Calculated properties

Task: estimate the HSE06 on r²SCAN geometries result for an In atom (bonded to 6 O; 2.56 Å from the defect) at interstitial H (charge +1; as a hydroxyl; nearest metals Zn at 2.3 Å, In at 2.6 Å, In at 2.7 Å, In at 2.8 Å and In at 3.0 Å) in amorphous indium-zinc oxide (2:1 In:Zn) (remark: such values missed their lab check, which had only other elements; a learned potential made the glass; the sign means little, as η is near 1).
Answer: C_Q(¹¹⁵In) -225 MHz

Q: What does DFT-r2SCAN give for an In atom (with a share of the trapped electrons; neighbours O at 2.09, 2.16, 2.33 and 2.50 Å; nearest metal In at 2.88 Å; 5.89 Å from the defect) at interstitial H (charge -1; as a hydroxyl; nearest metals In at 2.4 Å, In at 2.7 Å, In at 2.8 Å, Ga at 2.9 Å and In at 3.4 Å) in a-In–Ga–Zn–O with cation ratio In:Ga:Zn = 10:1:1 (remark: such values missed their lab check, which had only other elements; a learned potential made the glass; the structure isn't a minimum in HSE06; it may ionize in a larger cell; metals trap two of the electrons, and in HSE06 such forms are almost never as stable as charge +1; includes a lasting rearrangement of the glass; the sign means little, as η is near 1)?
A: The C_Q(¹¹⁵In) is 323 MHz and the EFG asymmetry parameter η is 0.90.